Simulation summary

Compound & Space group & System & measured & Functional & Remark & Result \\
\hline
Ca6PtAg & Amm2 & - & - & optPBE-vdW & - & E$_f$ -0.44 eV/atom \\
Ta-Fe-Co compound Ta$_4$FeCo & I422, No. 97 & under +4.5% shear between [110] and [001] & - & EAM (force field) & - & total energy per atom referenced to zero strain 5.263 meV/atom; τ 2.420 GPa \\
SbAsTe2Se & Cm & - & - & rVV10 & - & volume 30.9 A^3/atom \\
calcium lanthanum zirconium oxide CaLa$_2$ZrO$_6$ & R-3, No. 148 & - & - & DFT-PBEsol & - & lowest zone-centre optic mode frequency (negative when imaginary) 88.74 cm⁻¹ \\
B2 rhodium aluminide & - & -1% axial strain in the [110] direction & - & r²SCAN+D3(BJ) & - & volume 13.0 A^3/atom \\
zirconium digermanide & Cmcm, No. 63 & - & - & hybrid DFT (HSE06) & without LO-TO splitting & maximum zone-center phonon frequency (no LO-TO splitting) 259 cm⁻¹ \\
ordered Al$_{0.5}$InGa$_{0.5}$O$_3$ & P-6m2, No. 187 & - & - & DFT (r2SCAN) & - & lowest zone-centre optic mode frequency (negative when imaginary) 91.57 cm⁻¹; lattice thermal conductivity in the c direction at 300 K 19.12 W/(m·K) \\
titanium ruthenium silicide Ti$_2$RuSi$_2$ & C2/m, No. 12 & - & - & rSCAN & - & electronic density of states near the Fermi level (within about 0.4 eV) 0.674 states/eV per atom \\
ordered Zr$_{0.5}$Ti$_{0.5}$Zn$_2$ & F-43m, No. 216 & (001) biaxial strain, ε = +2.25% & - & PET-OMat-S (machine-learned potential) & - & total energy per atom referenced to zero strain 9.171 meV/atom; mean in-plane stress σ$_∥$ (positive = tensile) 3.889 GPa \\
CoInSi & P21/m & +3% biaxial strain in the (010) plane, other dimensions held & - & DFT (r2SCAN) & without LO-TO splitting & maximum zone-center phonon frequency (no LO-TO splitting) 371 cm⁻¹ \\
Ag$_2$Bi$_2$O$_2$SSe & P4mm, No. 99 & - & - & vdW-DF2 & - & E$_f$ -0.73 eV/atom \\
cadmium copper indium selenide Cd$_2$CuInSe$_4$ & Cm, No. 8 & - & - & DFT (r2SCAN) & - & volume 26.7 A^3/atom \\
Mg$_7$S$_2$Se$_3$Te$_2$ & R3m, No. 160 & (0001) in-plane biaxial strain of +2%, no out-of-plane cell relaxation & - & DFT (r2SCAN) & without LO-TO splitting & maximum zone-center phonon frequency (no LO-TO splitting) 377 cm⁻¹ \\
cobalt digermanide & Cmce, No. 64 & (001) in-plane biaxial strain of +1.5%, no out-of-plane cell relaxation & - & PET-OMat-S (machine-learned potential) & without LO-TO splitting & maximum zone-center phonon frequency (no LO-TO splitting) 258 cm⁻¹ \\
calcium magnesium phosphide CaMg$_5$P$_4$ & P-3m1, No. 164 & - & - & hybrid DFT (HSE06) & - & calculated lowest direct bandgap 2.814 eV \\
BaCaZnBi2 & Cmc21 & +1% biaxial strain in the (001) plane & - & PET-OMAD-S+D3(BJ) (machine-learned potential) & - & volume 30.6 A^3/atom \\
lead cadmium sulfide Pb$_4$CdS$_5$ & R-3m, No. 166 & - & - & DFT (r2SCAN) & without LO-TO splitting & maximum zone-center phonon frequency (no LO-TO splitting) 245 cm⁻¹ \\
lanthanum platinum copper silicide LaPt$_2$CuSi$_2$ & P-3m1, No. 164 & using the LaPt$_2$PdSi$_2$ cell parameters & - & WC & - & electronic density of states near the Fermi level (within about 0.2 eV) 0.550 states/eV per atom \\
Rb4LiH5 & R-3m & - & - & BLYP & doubtful & electron effective mass 0.52 mₑ \\
hafnium tantalum tungsten carbide Hf$_2$TaWC$_4$ & Cmmm, No. 65 & - & - & hybrid DFT (HSE06) & doubtful: it includes the strain energy of another functional's geometry & E$_f$ -0.66 eV/atom \\
Sr-Sc-Zn compound SrSc$_3$Zn$_2$ & P4/mmm, No. 123 & - & - & DFT (r2SCAN) & - & crystallographic density D$_x$ 4.064 g/cm3; nearest-neighbor distance averaged over all atoms 2.972 Å; lattice parameter a 3.377 Å; c-axis length 12.66 Å; Sc-site bond distance averaged over the first neighbor shell 3.014 Å \\
cesium lead oxide Cs$_2$PbO$_3$ & Cmc2$_1$, No. 36 & - & - & DFT-PBEsol & without LO-TO splitting & maximum zone-center phonon frequency (no LO-TO splitting) 568 cm⁻¹ \\
niobium boride Nb$_2$B$_3$ & Imm2, No. 44 & - & - & DFT (r2SCAN) & - & crystallographic density D$_x$ 6.750 g/cm3; nearest-neighbor distance averaged over all atoms 2.015 Å; lattice parameter a 3.080 Å; unit cell dimension b 3.223 Å; c-axis length 10.81 Å; Nb-site bond distance averaged over the first neighbor shell 2.407 Å \\
Mn-Ni compound MnNi$_5$ & Cmmm, No. 65 & - & - & DFT-PBEsol & - & magnetic moment 0.98 Bohr magnetons per atom \\
gold beryllium arsenide AuBeAs & P6$_3$mc, No. 186 & - & - & DFT-PBEsol & - & K$_0$ 92 GPa \\
SrHfF6 & Fm-3m & - & - & DFT (r2SCAN) & - & lowest zone-centre optic mode frequency (negative when imaginary) 20.75 cm⁻¹; average high-frequency dielectric constant 1.819; directionally averaged long-wavelength refractive index 1.349; birefringence Δn (n$_e$ − n$_o$) 0.000 \\
Sr-Ca-Pt-Au compound SrCaPtAu & F-43m, No. 216 & - & - & SG4 & - & electronic density of states near the Fermi level (within about 0.2 eV) 0.482 states/eV per atom; mean Fermi speed 6.867 10⁵ m/s \\
calcium zinc germanide CaZnGe & F-43m, No. 216 & - & - & HSE12 & - & calculated energy band gap 0.00 eV \\
NiAs-type niobium(II) sulfide & P6$_3$/mmc, No. 194 & +1% axial strain in the [1-100] direction & unstrained NbS (NiAs type, P63/mmc): a = 3.32, c = 6.46 Å (with excess S, X-ray powder diffraction) & DFT (r2SCAN) & - & lattice parameter a 3.319 Å; c-axis length 6.614 Å; crystallographic density D$_x$ 6.624 g/cm3; nearest-neighbor distance averaged over all atoms 2.525 Å; distance from sulfur to the closest atom in its first coordination shell 2.525 Å; largest S–ligand distance in the first coordination shell 2.528 Å \\
Ti-Nb-Co-Al compound TiNbCo$_4$Al$_2$ & Pmm2, No. 25 & - & - & GAM & - & volume 12.9 A^3/atom \\
iridium gallium germanide Ir$_4$Ga$_3$Ge & P4/mmm, No. 123 & - & - & DFT (r2SCAN) & without LO-TO splitting & maximum zone-center phonon frequency (no LO-TO splitting) 237 cm⁻¹ \\
thallium palladium mercury chloride Tl$_2$PdHgCl$_6$ & C2/m, No. 12 & under +3% shear between [001] and [010] & - & DFT-PBEsol & - & lowest zone-centre optic mode frequency (negative when imaginary) 23.77 cm⁻¹; average high-frequency dielectric constant 4.599; directionally averaged long-wavelength refractive index 2.144 \\